First-principles data

He in an interstitial position in gadolinium aluminum garnet (Gd3Al5O12) was studied in r²SCAN, where its binding energy of one added He atom equals -1.58 eV, its volume that one added He atom takes up equals 3.4 Å³ and its change of the cell's net moment with one He atom added equals 0.00 μB.
He in an interstitial position in Th4LaN5 (I4/m) was studied in r²SCAN, where its binding energy of one added He atom equals -2.15 eV, its volume that one added He atom takes up equals 4.6 Å³ and its change of the cell's net moment with one He atom added equals 0.00 μB.
He in an interstitial position in WTa (Cmmm) was studied in r²SCAN, where its binding energy of one added He atom equals -4.49 eV, its volume that one added He atom takes up equals 5.3 Å³ and its change of the cell's net moment with one He atom added equals 0.00 μB.
Within r²SCAN, He in an interstitial position in Ni5CaAs2 (Immm) is found to have a binding energy of one added He atom of -2.04 eV, a volume that one added He atom takes up of 6.7 Å³ and a change of the cell's net moment with one He atom added of -0.41 μB.
Within r²SCAN, He in an interstitial position in RuGdSr2O6 (P2_1/c) is found to have a binding energy of one added He atom of -1.27 eV, a volume that one added He atom takes up of 3.8 Å³ and a change of the cell's net moment with one He atom added of 0.00 μB.
Within r²SCAN, He in an interstitial position in SnPtSe (P2_13) (remark: in a cell of 12 atoms) is found to have a binding energy of one added He atom of -1.69 eV and a volume that one added He atom takes up of 6.8 Å³.
Interstitial He in HfTaN (P4/nmm) was studied in r²SCAN, where its binding energy of one added He atom equals -3.73 eV, its volume that one added He atom takes up equals 7.1 Å³ and its change of the cell's net moment with one He atom added equals 0.00 μB.
He in an interstitial position in Ru12Th2As7 (P-6) was studied in r²SCAN (remark: in a cell of 42 atoms), where its binding energy of one added He atom equals -2.95 eV and its volume that one added He atom takes up equals 5.7 Å³.
He in an interstitial position in Zn2Cd2Te3Se (C2) was studied in r²SCAN, where its binding energy of one added He atom equals -0.42 eV, its volume that one added He atom takes up equals 4.1 Å³ and its change of the cell's net moment with one He atom added equals 0.00 μB.
He in an interstitial position in Co3FeGe (Cmcm) was studied in r²SCAN, where its binding energy of one added He atom equals -4.74 eV, its volume that one added He atom takes up equals 8.4 Å³ and its change of the cell's net moment with one He atom added equals 0.21 μB.
Within r²SCAN, interstitial He in ZrIrAs (Pnma) is found to have a binding energy of one added He atom of -3.43 eV, a volume that one added He atom takes up of 6.8 Å³ and a change of the cell's net moment with one He atom added of 0.00 μB.
He in an interstitial position in niobium hemicarbide (Nb2C) (Pnma) was studied in r²SCAN, where its binding energy of one added He atom equals -3.19 eV, its volume that one added He atom takes up equals 4.3 Å³ and its change of the cell's net moment with one He atom added equals 0.00 μB.
Within r²SCAN, He in an interstitial position in TaSc5N6 (C2/m) is found to have a binding energy of one added He atom of -3.50 eV, a volume that one added He atom takes up of 5.1 Å³ and a change of the cell's net moment with one He atom added of 0.00 μB.
Within r²SCAN, He in an interstitial position in Al3O3N (R-3m) (remark: in a cell of 14 atoms) is found to have a binding energy of one added He atom of -1.71 eV and a volume that one added He atom takes up of 3.0 Å³.
Within r²SCAN, interstitial He in Sc2Zr3N4 (P-3m1) is found to have a binding energy of one added He atom of -2.26 eV, a volume that one added He atom takes up of 3.4 Å³ and a change of the cell's net moment with one He atom added of -1.21 μB.
Within r²SCAN, He in an interstitial position in CuIrCa (Imma) is found to have a binding energy of one added He atom of -2.08 eV, a volume that one added He atom takes up of 6.2 Å³ and a change of the cell's net moment with one He atom added of -0.13 μB.
Within r²SCAN, He in an interstitial position in yttrium ruthenate pyrochlore is found to have a binding energy of one added He atom of -1.23 eV, a volume that one added He atom takes up of 2.6 Å³ and a change of the cell's net moment with one He atom added of 0.00 μB.
Within r²SCAN, He in an interstitial position in Zr3MgN (Pm-3m) is found to have a binding energy of one added He atom of -2.97 eV, a volume that one added He atom takes up of 5.2 Å³ and a change of the cell's net moment with one He atom added of 0.00 μB.
Within r²SCAN, He in an interstitial position in Pt6Fe7 (R-3m) is found to have a binding energy of one added He atom of -4.10 eV, a volume that one added He atom takes up of 11.9 Å³ and a change of the cell's net moment with one He atom added of 0.93 μB.
Within r²SCAN, He in an interstitial position in Ga3ZnSc4 (Amm2) (remark: in a cell of 16 atoms) is found to have a binding energy of one added He atom of -1.71 eV and a volume that one added He atom takes up of 5.0 Å³.
He in an interstitial position in Ru2MgO6 (P4_2/mnm) was studied in r²SCAN, where its binding energy of one added He atom equals -1.46 eV, its volume that one added He atom takes up equals 2.1 Å³ and its change of the cell's net moment with one He atom added equals 0.00 μB.
Within r²SCAN, He in an interstitial position in tetragonal Nb3Si is found to have a binding energy of one added He atom of -3.33 eV, a volume that one added He atom takes up of 5.1 Å³ and a change of the cell's net moment with one He atom added of 0.00 μB.
Within r²SCAN, interstitial He in Ti5NbC4 (C2/m) is found to have a binding energy of one added He atom of -2.33 eV, a volume that one added He atom takes up of 3.2 Å³ and a change of the cell's net moment with one He atom added of -3.48 μB.
Within r²SCAN, He in an interstitial position in Sc2S (P4/nmm) is found to have a binding energy of one added He atom of -1.79 eV, a volume that one added He atom takes up of 4.8 Å³ and a change of the cell's net moment with one He atom added of -1 μB.